HSE predicts that orthorhombic Ti2Ta (Cmcm) (at the lattice parameters of Ti2V) has a calculated band gap of 0.0 eV. HISS+SOC gives monoclinic PbMg4S3Se2 (C2/m) a calculated band gap of 2.4 eV.